compound  space group  functional  result
NiCr(BO3)2  R-3  r2SCAN+U  calculated least direct gap 0.60 eV
TiVOsSi  F-43m  GGA-PBE  density 9.44 g/cm³; cohesive energy 6.40 eV/atom
Sr2MnGaO5  P4/nmm  r2SCAN+U  calculated band gap 1.50 eV
Mg2TaN3  Cmc2_1  HSE  volume 13.2 Å³/atom